Formula	Space group	Theory	Result
monoclinic ordered Sn0.5Si0.5O2	C2	PBEsol	mean bond length at the Sn site for 4-fold coordination 1.952 Å
monoclinic SnPbSi4C5Ge	Pm	PBE	mean bond length at the Sn site for 4-fold coordination 2.195 Å; mean bond length at the Pb site for 4-fold coordination 2.372 Å
monoclinic Mg2GeSnN4	Pc	PBE	mean bond length at the Sn site for 4-fold coordination 2.071 Å
triclinic TiSnSiO6	P1	r2SCAN	mean bond length at the Sn site for 4-fold coordination 1.965 Å
Au4In4Sn3Sb	Pm	r2SCAN	mean bond length at the Sn site for 4-fold coordination 2.893 Å; mean bond length at the Sb site for 4-fold coordination 2.919 Å
triclinic Si6C4SnGe	P1	PBEsol	mean bond length at the Sn site for 4-fold coordination 2.529 Å
monoclinic TaSnSi8C10	Pm	PBE	mean bond length at the Sn site for 4-fold coordination 2.164 Å; mean bond length at the Ta site for 4-fold coordination 2.079 Å
monoclinic ordered SnS0.25Se1.75	C2	r2SCAN	mean bond length at the Sn site for 4-fold coordination 2.531 Å
orthorhombic GeSnSiN4	I212121	PBEsol	mean bond length at the Sn site for 4-fold coordination 2.036 Å
orthorhombic SnSi2O6	C222	r2SCAN	mean bond length at the Sn site for 4-fold coordination 1.923 Å
monoclinic Sn2PbSi3Ge6	Cm	PBEsol	mean bond length at the Sn site for 4-fold coordination 2.615 Å; mean bond length at the Pb site for 4-fold coordination 2.662 Å
GeSnO4	C2	PBEsol	mean bond length at the Sn site for 4-fold coordination 1.954 Å